Compound; Symmetry; Case; Theory; Remark; Result; expt.
GaAl₅P₆; Pmm2, #25; -; PBEsol; doubtful: it includes the strain energy of another functional's geometry; heat of formation -0.6 eV atom⁻¹; -
V₂NbBC₂; P3m1, #156; -; MACE-MPA-0 (machine-learned potential); -; V/N 10 Å³ per atom; -
β-gallium monosulfide; P6₃/mmc, #194; atomically thin sheet, 2 monolayers; PBEsol+D3; -; electron affinity (EA) 4.0 eV; -
cubic zinc(II) sulfide; -; neutral Oᵢ, 32-atom supercell; PBEsol+D3(BJ); -; "theoretical widest gap in the density of states around E_F 2.234 eV; theoretical HOMO-LUMO energy gap ΔE_HL 2.234 eV"; undoped ZnS (cubic, F-43m): band gap = 3.68 eV (298 K)
Cs₂NaScF₆; Fm3̄m, #225; (110) surface plane, 6.1 Å thick film; LDA; -; "⟨d_NN⟩ 2.170 Å; slab thickness between the outermost nuclei 5.440 Å; min. internuclear distance 1.921 Å"; -
NbWCN; P3m1, #156; Ta_Nb, 11.1% Ta doping; PBE; -; "unit cell dimension a 2.963 Å; c-axis lattice parameter 5.574 Å; doped-site bond distance d_avg, averaged over the 6 nearest neighbours 2.235 Å; ΔV_atom/V_atom 0.015 %"; -
corundum-type dititanium trioxide; R3̄c, #167; -; PBE; -; "density 4.520 g/cm³; ⟨d_NN⟩ 2.023 Å; unit cell dimension a 5.107 Å; c-axis lattice parameter 14.03 Å; average distance d_avg from Ti to the 6 nearest atoms 2.052 Å"; density = 4.53 g/cm³ (298 K), a = 5.15, c = 13.61 Å (α-Al2O3 type)
BaCdPbO4; I4mm; -; PBE; doubtful: the gap is so narrow that the bands may be crossed or inverted; theoretical electronic band gap 0.1 eV; -
caesium chloride; -; (001)-oriented slab, thickness ~11 Å, Tl replacing the outermost Cs atoms; rSCAN; -; E_vac − E_VBM 6.6 eV; -
GaAlNP; R3m; (11-20) surface, 6.9 Å film; PBEsol; -; surface energy 0.5 J m⁻²; -
AlInGaSb₃; P1, #1; -; r2SCAN; -; heat of formation -0.2 eV atom⁻¹; -
Hf₃N₂; R3m, #160; (112̄0) surface plane, 6.4 Å thick film; PBE; -; "⟨d_NN⟩ 2.107 Å; slab thickness between the outermost nuclei 4.804 Å; min. internuclear distance 2.022 Å"; -